We ran scalar-relativistic r²SCAN on an isolated pair of neutral Be and Cs atoms (lowest electronic state found, relative to the separate atoms) (remark: not checked against measurements) and found that its interatomic potential energy U(r) at r = 0.4 Å is 905.1 eV, its interatomic potential energy U(r) at r = 0.45 Å is 679.3 eV, its interatomic potential energy U(r) at r = 0.5 Å is 518.2 eV, its interatomic potential energy U(r) at r = 0.6 Å is 309.7 eV, its interatomic potential energy U(r) at r = 0.7 Å is 192.8 eV and its interatomic potential energy U(r) at r = 0.8 Å is 126.3 eV.
When the reaction C2H4* → CH2CH* + H* on Sc/Si-terminated ScSi(010) (axes c < a < b) is calculated with harmonic transition-state theory on r²SCAN+rVV10//rev-vdW-DF2 (remark: the same calculation in rev-vdW-DF2 missed its lab check on barriers), the log10 of the forward rate constant in s⁻¹ at 200 °C is 4.0, the log10 of the forward rate constant in s⁻¹ at 300 °C is 5.5, the log10 of the forward rate constant in s⁻¹ at 400 °C is 6.7, the log10 k_b (s⁻¹ per site, unit coverages) at 300 °C is 5.5 and the reactive sticking coefficient at 300 °C (log10) is -1.6.
When a substitutional Pt impurity at the Ga site in ZnInGaO4 (R3m) (with the pure elements as reservoirs) is calculated with r²SCAN with HSE06 band edges (remark: not checked against measurements), the E_form (E_F at midgap) is 5.70 eV and the most stable charge state with the Fermi level at midgap is 0.00 e.
When aqueous-phase In–O bond scission via O-attack of NH2OH on the In2O3 model cluster In(OH)2(H2O)-OIn(OH)2(H2O) (3 further explicit waters, etchant at 1 mol/L, an alternative to the lowest path found, a path on which the metal first binds the new group) is calculated with PBE0-D3(BJ)/SMD//B3LYP-D4 (remark: this method missed its lab check; the metal has fewer neighbors than in many solids, so may react far more easily than its film; the metal may hold too few waters; ωB97M-V's barriers on metals are below measured ones; forms with a further bridge, which can be much lower, were left out), the Gibbs free energy barrier at 25 °C (largest rise from the reactants or any preceding minimum) is 45.9 kJ mol⁻¹.
When an O atom (neighbours Ga at 1.89 Å (which has 5 O), In at 2.11 Å (6 O), In at 2.15 Å (6 O)) in amorphous ternary oxide containing indium and gallium in a mole ratio of 3 to 1 (defect-free, quenched sample 1, 1 eV broadening, energy scale calibrated to ZnO's measured peak) is calculated with LAK with a full core hole on r²SCAN geometries (remark: such values missed their lab check; a learned potential made the glass), the O K-edge absorption onset at a cross section of 0.25 Mb is 531.61 eV, the E_centroid (O K-edge XAS, 528–548 eV) is 538.41 eV, the energy of the 1st of 2 peaks in the oxygen K-edge X-ray absorption spectrum is 534.1 eV and the photon energy of O K-edge absorption peak 2 of 2 is 537.7 eV.
We ran HSE06 on a complex of a substitutional F impurity at the O site and a substitutional Mg impurity at the Ga site in beta-Ga2O3 (in its lowest form at each charge) (remark: the supercell may bias an open shell's anisotropy; not checked against measurements) and found that its dΔE_f/dε for (001) in-plane biaxial strain (positive in tension), q = +1, ε_F = 0 at the VBM is -71 meV/% and its ∂E_form/∂ε for [100] uniaxial loading with free lateral relaxation, tensile strain positive, charge +1, Fermi energy at the VBM is -7 meV/%.
When OBO adsorbed on the Mo (321) facet is calculated with RPBE//rev-vdW-DF2 (remark: the same calculation in rev-vdW-DF2 missed its lab check), the formation energy taking H2O(g), BH3(g) and H2(g) as reference states is -3.90 eV.
We ran transition-state theory with Eckart tunneling on ωB97M-V//ωB97X-D3(BJ) on the abstraction TiF4(g) + SiCl3(g) → TiF3(g) + SiCl3F(g) (remark: not checked against measurements) and found that its log10 k at 100 °C (high-pressure limit, k in cm³ molecule⁻¹ s⁻¹) is -19.0, its log10 k at 200 °C (high-pressure limit, k in cm³ molecule⁻¹ s⁻¹) is -18.0, its log10 k at 300 °C (high-pressure limit, k in cm³ molecule⁻¹ s⁻¹) is -17.3 and its log10 k at 400 °C (high-pressure limit, k in cm³ molecule⁻¹ s⁻¹) is -16.8.
We ran RPBE//r²SCAN+rVV10 on initially bare W(110), after adsorbing 10.6 H per nm² (0.85 nm² cell) (remark: r2SCAN+rVV10 missed its lab check on level shifts) and found that its WF is 4.37 eV and its modification-induced work function change, ΔΦ is -0.27 eV.
When the aqueous cleavage of the Si-N bond of SiF3-NHSiH3 (a cluster model of silicon nitride) by water (helped by ethylenediamine) (3 further explicit waters, etchant at 1 mol/L, associative path) is calculated with r²SCAN-D4/SMD//B3LYP-D4 (remark: this method missed its lab check), the free energy of the adduct INT4 relative to the isolated reactants at 25 °C is -25.3 kJ mol⁻¹ and the Gibbs free energy of the product complex relative to the separated reactants at 25 °C is -78.5 kJ mol⁻¹.
We ran HSE06 on a substitutional Au impurity at the Zn site in ZnO (charge 0, spin 1/2, about Cs symmetry, nucleus: Au with 3 O at 2.04 to 2.25 Å, part of the defect and with the most spin) (remark: transition-metal guests' couplings missed their lab check; the orbital term is left out, and may be large) and found that its A_iso(¹⁹⁷Au) is 162 MHz and its ¹⁹⁷Au anisotropic hyperfine coupling b (A_∥ = a + 2b) is -18.6 MHz.
We ran r²SCAN on LuAl (Pbcm) (r2SCAN structure, axes c < a < b) and found that its ballistic conductance per unit area across the (111) plane is 0.351 ×10¹⁵ S/m².